DFT results

r2SCAN + T-matrix and Boltzmann transport gives W_{Si} in 3C-carborundum (charge state +1, 1 unpaired electron, free-carrier scattering neglected, defect concentration 1 × 10²⁰ cm⁻³) (remark: this method missed its lab check on dopants that give free carriers; leaves out scattering by the defect's spin or reorientation; the force constants are rough) a LTC at 300 K with the defect modelled solely by its mass difference ΔM of 178 W m⁻¹ K⁻¹.